1. Sb1 Sc3 Se6 (C2/m): HSE06 calculated minimum direct energy gap 2.31 eV, crystallographic density Dx 4.70 g/cm^3